Simulation summary

[r2SCAN] V12Fe3Ni [Pmmm]: V–V nearest-neighbor distance = 2.30 Å, V–Fe nearest-neighbor distance = 2.58 Å, V–Ni nearest-neighbor distance = 2.60 Å
[r2SCAN] cubic Zr3BaO4F6 [Fm-3m, #225]: conduction-band density-of-states effective mass = 10 mₑ, conduction band effective density of states Nc at room temperature = 8e+20 cm^-3, ΔE to next CB = 0.00 eV, hole effective mass mh* = 32 mₑ, hole DOS mass mdh = 23 mₑ, effective valence band density of states (300 K) = 2.8e+21 cm^-3
[r2SCAN] monoclinic Zr6P2S [C2/m, #12]: average QTAIM charge of Zr = 0.94 e, average QTAIM charge of P = -1.98 e, average QTAIM charge of S = -1.69 e
[r2SCAN] tetragonal Al8Cu4Tm [I4/mmm, #139]: E_form = -0.3 eV/atom
[r2SCAN] orthorhombic Ni2ZrHf3 [Fmm2, #42]: interband imaginary permittivity ε″ at 0.5 eV = 129, interband imaginary permittivity ε″ at 0.75 eV = 94, interband imaginary permittivity ε″ at 1 eV = 57, interband imaginary permittivity ε″ at 1.25 eV = 44, interband imaginary permittivity ε″ at 1.5 eV = 33, interband imaginary permittivity ε″ at 2 eV = 22
[r2SCAN] trigonal Zn2AgK3F9 [P-3m1, #164]: DOS at the Fermi level = 0.16 per eV per atom
[r2SCAN+rVV10] monoclinic SiP [C2/m, #12]: elastic modulus c11 = 35.5 GPa, elastic modulus c12 = 21.8 GPa, elastic modulus c13 = 23.1 GPa, elastic modulus c22 = 175 GPa, elastic modulus c23 = 14.8 GPa, elastic modulus c33 = 103 GPa
[r2SCAN] monoclinic Pt8FeV2 [C2/m, #12]: 3d-projected local density of states at the Fermi level per eV per vanadium atom = 1.48, 3d-projected local density of states at the Fermi level per eV per iron atom = 0.62, 5d-projected local density of states at the Fermi level per eV per platinum atom = 0.51
[r2SCAN] cubic AlNi [P213, #198]: number of electrons in occupied 3d states per Ni atom = 8.9, occupied Ni 3d band center relative to the Fermi level = -2.08 eV, number of electrons in occupied 3p states per Al atom = 2.4, occupied Al 3p band center relative to the Fermi level = -4.04 eV
[r2SCAN+U] rhombohedral NpIn2TlI6 [R3, #146]: number of electrons in occupied 6s states per Tl atom = 2.0, barycentre of the filled part of the Tl 6s band referenced to the valence band edge Ev = -4.65 eV, number of electrons in occupied 6p states per Tl atom = 0.9, number of electrons in occupied 5s states per In atom = 2.0, barycentre of the filled part of the In 5s band referenced to the valence band edge Ev = -2.79 eV, number of electrons in occupied 5p states per In atom = 0.9
[r2SCAN+U+rVV10] Fe2(C2O4)(HPO4)2·4H2O [P21/c]: rate of change of the band gap with pressure = 14.2 meV/GPa, calculated bandgap volume deformation potential αV = -0.56 eV, calculated logarithmic volume derivative of the minimum direct bandgap = -0.55 eV, normalized volume derivative of the magnetic moment, (V/M)(dM/dV) = 0.00, bulk modulus = 39.6 GPa
[r2SCAN] HfZn5 [P-62m]: number of electrons in occupied 5d states per Hf atom = 3.8, occupied Hf 5d band center relative to the Fermi level = -2.13 eV, number of electrons in occupied 3d states per Zn atom = 10, occupied Zn 3d band center relative to the Fermi level = -7.99 eV
[HSE06] orthorhombic AlLiSbS4 [Imma, #74]: calculated energy gap = 0.0 eV
[r2SCAN] monoclinic Cd2Ge2AsP3 [C2, #5]: zz component of the As electric-field-gradient tensor in its principal axis system = -18.1 ×10²¹ V/m², arsenic electric field gradient (EFG) asymmetry parameter = 0.73, magnitude of the As quadrupole coupling constant = 136 MHz, highest nuclear quadrupole resonance frequency of arsenic = 73.7 MHz
[r2SCAN] rhombohedral Sn2HgCa4 [R-3m, #166]: zz component of the Sn electric-field-gradient tensor in its principal axis system = 1.31 ×10²¹ V/m², tin electric field gradient (EFG) asymmetry parameter = 0.00
[r2SCAN] orthorhombic Ga5Ba2Ge3 [Ibam, #72]: 5d-projected local density of states at the Fermi level per eV per barium atom = 0.26, 4s-projected local density of states at the Fermi level per eV per gallium atom = 0.067, 4p-projected local density of states at the Fermi level per eV per gallium atom = 0.21, 4s-projected local density of states at the Fermi level per eV per germanium atom = 0.049, 4p-projected local density of states at the Fermi level per eV per germanium atom = 0.21
[r2SCAN] rhombohedral Al8TiZr3 [R3m, #160]: reflectivity at 450 nm = 54 %, reflectivity at 550 nm = 56 %, reflectivity at 633 nm = 57 %, reflectivity at 650 nm = 58 %
[HSE06] cubic VAu3Te4 [P-43m, #215]: calculated energy gap = 0.9 eV
[r2SCAN] rhombohedral AlGa2Pt4La [R-3m, #166]: interband imaginary permittivity ε″ at 0.5 eV = 36, interband imaginary permittivity ε″ at 0.75 eV = 74, interband imaginary permittivity ε″ at 1 eV = 56, interband imaginary permittivity ε″ at 1.25 eV = 32, interband imaginary permittivity ε″ at 1.5 eV = 27, interband imaginary permittivity ε″ at 2 eV = 17
[r2SCAN] orthorhombic Ag2YSr [Amm2, #38]: 4d-projected local density of states at the Fermi level per eV per strontium atom = 0.57, 4d-projected local density of states at the Fermi level per eV per yttrium atom = 1.08, 4d-projected local density of states at the Fermi level per eV per silver atom = 0.029
[r2SCAN] Sc3SiC [P4/mbm]: zz component of the Si electric-field-gradient tensor in its principal axis system = 1.21 ×10²¹ V/m², silicon electric field gradient (EFG) asymmetry parameter = 0.69, zz component of the C electric-field-gradient tensor in its principal axis system = 0.02 ×10²¹ V/m²
[r2SCAN+rVV10 shifted to the HSE06 gap] SmYNBr3 [C2/m] (remark: 4f levels left out): direct optical absorption onset E_onset at 1 μm⁻¹ = 3.37 eV, calculated absorption onset relative to the band gap = 0.59 eV, direct optical absorption onset E_onset at 10 μm⁻¹ = 4.83 eV, α at 589 nm (direct transitions only) = 0.00 per μm, ideal solar cell efficiency η (thickness L = 0.5 μm, direct absorption) = 1.3 %
[r2SCAN] tetragonal Ag2BaGeAs [I4mm, #107]: Ge–As nearest-neighbor distance = 2.50 Å, Ag–Ge nearest-neighbor distance = 2.66 Å, Ba–As nearest-neighbor distance = 3.43 Å
[r2SCAN] Ti4WC4N [R-3m]: number of electrons in occupied 3d states per Ti atom = 2.6, occupied Ti 3d band center relative to the Fermi level = -3.84 eV, number of electrons in occupied 5d states per W atom = 4.1, occupied W 5d band center relative to the Fermi level = -4.65 eV, number of electrons in occupied 2p states per C atom = 3.3, occupied C 2p band center relative to the Fermi level = -4.17 eV